Calculated properties

CuRuTa2 in I4/mmm, #139 | PET-OMAD-S (machine-learned potential) | elastic constant C44: 86.37 GPa | Poisson's ratio (Hill average): 0.378